## hydroxylated monoclinic HfO<sub>2</sub>(-111) surface with 2.3 terminal and 2.3 bridging OH groups per nm², MoO2Cl2 adsorbed on a full inhibitor layer of (dimethylamino)trimethylsilane (bound by SiMe3(NMe2) + H* → SiC3H9* + C2H7N; 3.1 per nm²), simulation cell cross-section 1.31 nm²
transition-state theory on HSE06-D3(BJ)//r2SCAN+rVV10 results
remark: not checked against measurements; with estimated vibrations
log10[k<sub>des</sub>,mol (s⁻¹)] at 250 °C: 12.8